Simulation summary

Mo2IrSi3 [P4/mmm] by r2SCAN => formation energy per atom -0.2 eV atom⁻¹
LaPbSbO6 [P312], at 10 GPa by r2SCAN (remark: without LO-TO splitting) => ω_max(Γ) 706 cm^-1